Computed values

- the gas-phase abstraction Al(CH3)2Cl + SiH3 → Al(CH3)2 + SiH3Cl: ωB97M-V on a saddle from the learned potential OrbMol-v2 (remark: not checked against measurements; DFT didn't confirm this saddle) transition-state electronic energy relative to the separated reactants (doublet path) 41.5 kJ/mol
- addition WO2Cl2(g) + BCl3(g) → WO(BCl2O)Cl3(g): ωB97M-V on a saddle from the learned potential OrbMol-v2 (remark: not checked against measurements; DFT didn't confirm this saddle) transition-state electronic energy relative to the separated reactants (singlet path) -4.5 kJ/mol
- gas-phase reaction NH3 + Si(OH)3(Si(OH)3) → SiH(OH)3 + Si(OH)3(NH2), second reactant: a molecular model of an oxygen vacancy, which is an Si-Si bond; surface modeled: silica: PW6B95-D3(BJ) on a saddle from the learned potential OrbMol-v2 (remark: not checked against measurements; DFT didn't confirm this saddle) transition-state electronic energy relative to the separated reactants (singlet path, step 2 of 2) 56.8 kJ/mol
- gas-phase reaction MoO2Br2 + HOSiH2OSiH2OH → MoO2(OSiH2OSiH2OH)Br + HBr, path: proton relay through the neighboring OH; second reactant: a molecular model of a pair of neighbouring silanols; surface modeled: silica: PW6B95-D3(BJ) on a saddle from the learned potential OrbMol-v2 (remark: not checked against measurements; DFT didn't confirm this saddle; the direct proton transfer may be lower) transition-state electronic energy relative to the separated reactants (singlet path) 32.2 kJ/mol